Computed values

TaSiC2 in P-4m2 was studied in DFT-PBEsol, where its volume equals 12.2 Å³/atom.